* Sc3PbC (Pm-3m), DFT-r2SCAN optimised crystal structure: r2SCAN + spin-orbit coupling mean Fermi velocity vF 3.51 ×10⁵ m/s
* amidinate ligand transfer to the Ir(111) surface (IrO(Me-amd)* → IrO* + Me-amd*), Me-amd: N,N'-dimethylacetamidinate: RPBE//rev-vdW-DF2 (remark: this method puts whole depositions too far uphill) reaction energy relative to isolated adsorbed species, without coadsorbate interactions -0.65 eV
* the gas-phase reaction ZnCl(O2CH) → ZnCl + O2CH: PBE0-D3(BJ) (remark: not checked against measurements) BDE_298 401.7 kJ mol⁻¹, ΔrS(298 K, 1 bar) 165 J/(mol K)
* stack of HfO2 on In-terminated InP(001), interface 2, the lower cation-terminated (001) face of InP against HfO2: DFT (r2SCAN) (remark: one small model of the interface; the same calculation in HSE06 missed its lab check) valence band edge of InP relative to that of amorphous HfO2 1.10 eV, conduction band step going from InP up to amorphous HfO2 2.34 eV
* clean Co(0001) surface, full inhibitor layer of (dimethylamino)trimethylsilane (bound by SiMe3(NMe2) → SiC5H14N* + ½ H2), 1.47 nm² surface unit cell, packing density 2.0 molecules/nm²: rev-vdW-DF2//r2SCAN+rVV10 (remark: r2SCAN+rVV10 missed its lab check on layers' densities and losses) mean energy of reaction per molecule -0.48 eV, reaction energy for reinstating the most weakly bound molecule in the layer -0.38 eV
* Si(110) surface with each topmost Si atom bonded to one H atom, etch step (*Si)SiF3 + HF(g) + HF(g) → *SiH + HF(g) + SiF4(g) (HF breaking the last Si-Si back bond, with a second HF as the proton's relay; once the site has reacted with 2 HF), in-plane cell area of 1.25 nm²: HSE06-D3(BJ)//r2SCAN+rVV10 (remark: its k-points omit Γ, so the gap may be too wide; may include the relief of strain in an etched pit) computed gap between the highest occupied and lowest unoccupied levels of the thin slab, surface states included, after the step and loss of any gaseous product 2.55 eV, E_HOMO − E_vac of the slab (after the step, any gaseous product desorbed) -5.59 eV, E_LUMO − E_vac of the slab (after the step, any gaseous product desorbed) -3.03 eV
* gas-phase reaction PH2(NEt2) → PH3 + EtN=CHMe: PBE0-D3(BJ) (remark: not checked against measurements) single-step barrier height in enthalpy at 298 K 303.5 kJ mol⁻¹, single-step entropy of activation, ΔS‡, at 298 K and 1 bar 6 J/(mol K)
* F-containing a-Al2O3 after O → 2 F exchange at 3.6 O/nm² (rearranged structure), reaction O(surface) + 2 HF(g) → 2 F(surface) + H2O(g), cell area 1.11 nm²: RPBE//r2SCAN+rVV10 (remark: not checked against measurements; a rebuilt layer, which a real surface needn't reach; one patch of a glass that a learned potential made) average reaction energy from zero to this coverage -1.18 eV, avg. reaction energy, initial coverage 2.7 nm⁻², final coverage as stated -1.20 eV
* SiOCH model surface of methylated a-SiO2 (2.8 Si-CH3/nm², 1.4 OH/nm²), tricarbonyl(2,3-dimethylbutadiene)ruthenium adsorbed on a full inhibitor layer of (dimethylamino)trimethylsilane (bound by SiMe3(NMe2) + H* → SiC3H9* + C2H7N; 0.7 per nm²), 1.45 nm² supercell, gas pressure 10 Pa: transition-state theory on HSE06-D3(BJ)//r2SCAN+rVV10 (remark: not checked against measurements; one patch of a glass that a learned potential made; the slab may have a lower form; with estimated vibrations) log10 θ_mol,eq (fractional, non-reactive) at 250 °C -9.1
* Rh2Si (Pnma), interstitial rhodium, interstitial void site, not a split interstitial, lowest-energy configuration found: DFT (r2SCAN) relaxation volume in a 96-site supercell 22.9 Å^3, net atomic charge of interstitial Rh from Bader analysis -0.87 e
* an O vacancy with added 2 H near the interface of amorphous HfO2 on amorphous InGa3Zn2O8, 0.1 Å into the amorphous HfO2 from interface 2: TASK (remark: one site in one model; the glass itself may hold the carrier; the passivant doesn't stay bonded at the defect; includes a wider rearrangement of the stack; the same calculation in HSE06 missed its lab check) +4/+2 CTL referenced to the VBM of amorphous InGa3Zn2O8 2.23 eV
* c-CCHCH2CH(O)CHCH/Ru(10-15): r2SCAN+rVV10//rev-vdW-DF2 (remark: the same calculation in rev-vdW-DF2 missed its lab check) formation energy E_f with respect to gaseous H2O, CH4 and H2 5.46 eV
* beta-Ga2O3 (C2/m), C on O's site next to N on O's site, charge -1, on the O site with 3 Ga at 1.84 to 1.94 Å: DFT (r2SCAN) mean Bader charge per atom for 2 O atoms lying 3.7 Å from the defect center -1.31 e
* reaction SiN(CH3)2* + H* → HN(CH3)2* + Si* on Si-terminated C54-TiSi2(111): harmonic transition-state theory on optB88-vdW//rev-vdW-DF2 (remark: the same calculation in rev-vdW-DF2 missed its lab check on barriers; the saddle is only one stage's, and another may be higher; DFT didn't follow the whole path) log10 of the forward rate constant in s⁻¹ at 200 °C, per site at unit coverages 2.2, log10 of the forward rate constant in s⁻¹ at 300 °C, per site at unit coverages 4.0, log10 of the forward rate constant in s⁻¹ at 400 °C, per site at unit coverages 5.3
* gaseous TiCl(NH2)2⁺, singlet, cation of: diamidochlorotitanium: ωB97X-D3(BJ) r(Ti-Cl) 2.141 Å, distance between the central Ti atom and a coordinating N atom 1.814 Å, angle between the Ti–Cl and Ti–N bonds 119 °, N–Ti–N angle 115 °
* Y-substituted polar orthorhombic HfO2 with Y on 6.25% of cation sites and 1.56% of the O sites vacant to compensate it, biaxially strained (+1%) (001) film, one Hf30Y2O63 special quasi-random supercell, monodomain state, direction 1 the long axis and direction 3 the polar axis, with P measured from fluorite: r2SCAN+rVV10 (remark: not checked against measurements) elastic modulus C44 89 GPa, elastic modulus C55 79 GPa, elastic modulus C66 116 GPa
* m-ZrO2, silicon replacing zirconium, defect charge 0, C1 point symmetry: PBEsol at r2SCAN's lattice (remark: the structure may be metastable in r2SCAN) interatomic distance d_Si–O from the defect Si, averaged over 3 adjacent O atoms 1.669 Å
* OH/H-terminated Si0.5Ge0.5(100) (OH on Si and H on Ge of each dimer, alternating sides along the row), O atom (in C2H4O2; bonded to H and C; accepting an H bond from O) of reacted acetic acid (inserted into a surface Ge-Si bond), 0.82 nm⁻² coverage: PBEsol ΔSCF on r2SCAN+rVV10 geometries (remark: one random arrangement of the alloy; other products may be lower) O 1s core-electron binding energy (CEBE) from the adsorbate-free substrate's vacuum level on a scale anchored to one measured line 537.58 eV
* the gas-phase reaction Al(CH3)3 + SiCl(OSiH3)3 → Al(CH3)2Cl + Si(CH3)(OSiH3)3, second reactant: a molecular model of a chloride; surface modeled: silica: ωB97X-D3(BJ) activation entropy at 298 K and 1 bar relative to the separated reactants on the singlet surface -236.3 J/(mol K), change in zero-point energy on going from the free reactants to the singlet transition state 11.5 kJ mol⁻¹
* amorphous InGaZnO_x (In/Ga/Zn molar ratio 10/1/1), O atom (bonded to 3 In at 2.08 to 2.19 Å), melt-quench model no. 3, without defects: LAK on r2SCAN geometries (remark: such values missed their lab check; a learned potential made the glass) nuclear quadrupole coupling constant C_Q of ¹⁷O 5.45 MHz
* Ru in place of one Si atom 2.7 Å below the Si-terminated hexagonal MoSi2(10-11) surface: rev-vdW-DF2 height of Ru relative to the top atomic plane of the clean surface -2.54 Å, Ru displacement from the ideal lattice site 0.23 Å, minimum Ru–Si interatomic distance 2.50 Å, minimum Ru–Mo interatomic distance 2.55 Å, partial charge on Ru from Bader analysis -0.60 e, largest atomic displacement in the host lattice 0.22 Å
* a-TiO2 (4.1 OH/nm²), tricarbonyl(trimethylenemethane)ruthenium adsorbed on a full inhibitor layer of pyridine (bound by pyridine + H* → C5H6N*; 1.4 per nm²), 1.46 nm² supercell, gas pressure 10 Pa: transition-state theory on rev-vdW-DF2//r2SCAN+rVV10 (remark: not checked against measurements; one patch of a glass that a learned potential made; the reference layer relaxed to a lower form; with estimated vibrations) log10 θ_mol,eq (fractional, non-reactive) at 250 °C -8.6
* gaseous C2F3Br, name: bromotrifluoroethylene: PBE0-D3(BJ)//ωB97X-D3(BJ) vertical IP 9.71 eV, AIE 9.29 eV
* Ge(100)-(2×1), with one H on each dimer atom, Cl atom (in ClMoO2; bonded to Mo) of the adsorbed product of the step Ge-H* + MoO2Cl2 → Ge-MoO2Cl* + HCl, coverage 0.78 per nm²: r2SCAN ΔSCF on r2SCAN+rVV10 geometries (remark: its lab check passed, but had no case like this; the product may have lower forms; less sure, as electrons probably drifted into a level that the hole pulls down) Cl 2p3/2 core-electron binding energy (CEBE) from the adsorbate-free substrate's vacuum level on a scale anchored to one measured line 203.79 eV
* perovskite CaTiO3 with 1 Ga for Ti and 1 Nb for Ti in 8 formula units, lowest arrangement found, stress-free, space group P1: r2SCAN+rVV10 (remark: not checked against measurements) effective coordination number of Ti 5.9, max. Ti displacement from ideal site 0.08 Å, avg. bond distance for Nb 1.972 Å, d_min of Nb bonds 1.954 Å, effective coordination number of Nb 6, max. Nb displacement from ideal site 0.01 Å
* Ir(111)/WSi2(110) heterointerface (fcc Ir, C11b WSi2), ordered bottom → top, 3:1 lateral supercell, strained ≤2.3%, close-packed directions in parallel: PBEsol + Landauer transport (remark: the same calculation in r2SCAN missed its lab check on sharp joins of pure metals; an idealized interface; sensitive to the cell, as the crystal has few channels) AR 10.9 fΩ m², ⟨R⟩ for electrons impinging from the bottom Ir lead 96.6 %, mean electron reflection probability, upper WSi2 side 52.3 %, G/A (Landauer) 0.06816 ×10¹⁵ S/m²
* gas-phase reaction Mg(acac)2(PH3) → Mg(acac)2 + PH3, acac: acetylacetonato: PBE0-D3(BJ) (remark: not checked against measurements; a ligand is only loosely held) BDE_298 11.4 kJ mol⁻¹, ΔrS(298 K, 1 bar) 108 J/(mol K)
* gas-phase reaction In(NHtBu)3 → In(NHtBu)2 + NHtBu: a collision-limit estimate on ωB97M-V//PBE0-D3(BJ) (remark: not checked against measurements) log10(k∞,max/s⁻¹) at 200 °C -10.4, log10(k∞,max/s⁻¹) at 300 °C -5.0, log10(k∞,max/s⁻¹) at 400 °C -1.2
* reaction InClBr⁺(g) → InBr⁺(g) + Cl(g): ωB97M-V//ωB97X-D3(BJ) (remark: not checked against measurements) E_diss at 0 K 3.21 eV
* orthorhombic Ta3N5, indium replacing tantalum, Wyckoff position 8f, coordinated by 6 N at 2.09 Å on average: DFT (r2SCAN) (remark: this charge state isn't settled) QTAIM charge of the In atom with the defect in the +4 charge state 1.69 e, QTAIM charge of the In atom with the defect in the -2 charge state 1.80 e
* [Cu(C6H4N3)(H2O)](aq), linear, singlet, ligand bound by 1 ring N; ligand, in any protonation state: benzotriazole: B3LYP-D4/C-PCM with no outer waters Cu–N(ring) distance 1.868 Å, Cu–OH2 bond length 1.922 Å
* Sb adsorbed on free-standing single-layer 2H-WS2: rev-vdW-DF2 thermodynamically stable charge state with the Fermi level at mid-gap 0.00 e